DFT results

Formula, Symmetry, Method, Remark, Maximum zone-center phonon frequency (no LO-TO splitting) [cm⁻¹]
MnCa2GeO6, P2_1/c, r2SCAN+U, without LO-TO splitting, 776
ScTbGe, I4/mmm, DFT (r2SCAN), without LO-TO splitting, 256
CuAgLa2O2Te2, P-4m2, DFT (r2SCAN), without LO-TO splitting, 407
Au2BaSiSe3S, P1, r2SCAN+rVV10, without LO-TO splitting, 483